First-principles data

SrCaTi2SnO8 in Cm, #8 was studied in HSE06 hybrid DFT, where its computed lowest direct band-gap energy E_dir equals 4.826 eV. Within AK13, CsCuCdS2 in Cmme, #67 is found to have a computed lowest direct band-gap energy E_dir of 3.494 eV. Within DFT (PBEsol), In2Al3As5 in I-4m2 is found to have a computed lowest direct band-gap energy E_dir of 0.764 eV. zinc germanate (Zn2GeO4) in Pbam, #55 was studied in DFT (PBEsol), where its computed lowest direct band-gap energy E_dir equals 1.541 eV. Measurements on Zn2GeO4 (R-3) find a band gap of 4.68 eV. Within HISS, SrAuF5 in P-1, #2 is found to have a computed lowest direct band-gap energy E_dir of 5.280 eV. MgHgO2 in R-3m was studied in r2SCANh, where its computed lowest direct band-gap energy E_dir equals 3.531 eV. BaAs2P in C2/m, #12 was studied in DFT-LDA (remark: doubtful: the gap is so narrow that the bands may be crossed or inverted), where its computed lowest direct band-gap energy E_dir equals 0.606 eV. GaVO4 in P2/c was studied in TPSSh, where its computed lowest direct band-gap energy E_dir equals 2.390 eV. Within HSE06 hybrid DFT, LaTiTaO6 in P-31c, #163 (+1% biaxial strain in the (0001) plane) is found to have a computed lowest direct band-gap energy E_dir of 5.235 eV. Within M11, MgZn2S2Se in Imm2 (on the lattice of CdZn2S2Se) is found to have a computed lowest direct band-gap energy E_dir of 7.867 eV. MgZrN2 in R-3m, #166 (+2% biaxial strain in the (0001) plane) was studied in QSGW, where its computed lowest direct band-gap energy E_dir equals 3.515 eV. Rb4SeTe in R-3m, #166 (-2.4% biaxial strain in the (11-20) plane) was studied in DFT-LDA, where its computed lowest direct band-gap energy E_dir equals 1.654 eV. Ga2NP in R3m (+1.5% biaxial strain in the (0001) plane) was studied in HISS, where its computed lowest direct band-gap energy E_dir equals 0.184 eV, its elastic strain energy equals 6.488 meV/atom and its average of the two in-plane principal stresses (tension taken as positive) equals 4.104 GPa. Sr2TaNbO7 in Cm, #8 (-1.5% biaxial strain in the (001) plane) was studied in HSE06 hybrid DFT, where its computed lowest direct band-gap energy E_dir equals 5.957 eV. Within B3LYP, Mg3Cd2HgTe6 in P3m1, #156 is found to have a computed lowest direct band-gap energy E_dir of 1.724 eV. Within DD-RSH-CAM, Pb4SSeTe2 in Pm, #6 is found to have a computed lowest direct band-gap energy E_dir of 0.561 eV.